DFT results

otherwise H-covered Si(001)-2×1, reaction SiH2Cl* + H* → SiH2* + HCl(g) (elimination from an adsorbed fragment; the group's Cl leaves with the other site's H, and its Si atom bonds to that site) at neighbouring atoms of two dimers in one row (Ge-SiH2Cl and Ge-H), 2.36 nm² cell | r²SCAN+rVV10 | transition-state interatomic distance of the Cl–H bond made in the reaction 1.80 Å | transition-state interatomic distance of the Si–Ge bond made in the reaction 2.84 Å | transition-state interatomic distance of the Si–Cl bond broken in the reaction 2.67 Å | transition-state interatomic distance of the Ge–H bond broken in the reaction 1.83 Å | lower bound on ν_imag at the transition state 599 cm⁻¹
otherwise H-covered Si(001)-2×1 with its in-plane lattice constant strained by −3.0%, reaction Cl* + H* → HCl(g) (recombinative desorption) at the two atoms of one dimer (Si-Cl and Si-H), 2.22 nm² cell | r²SCAN+rVV10 (remark: the saddle may be that of another motion) | transition-state interatomic distance of the Cl–H bond made in the reaction 1.28 Å | transition-state interatomic distance of the Si–H bond broken in the reaction 3.91 Å | transition-state interatomic distance of the Si–Cl bond broken in the reaction 2.92 Å | lower bound on ν_imag at the transition state 134 cm⁻¹
4H-polytype SiC, (0001) surface with bilayer steps, remaining dangling bonds terminated by H, reaction Cl* + H* → HCl(g) (recombinative desorption) at an atom of a step's edge and the lower terrace's nearest (C-Cl and Si-H), 2.62 nm² cell | r²SCAN+rVV10 | transition-state interatomic distance of the Cl–H bond made in the reaction 1.87 Å | transition-state interatomic distance of the Si–H bond broken in the reaction 1.58 Å | transition-state interatomic distance of the C–Cl bond broken in the reaction 2.97 Å | lower bound on ν_imag at the transition state 694 cm⁻¹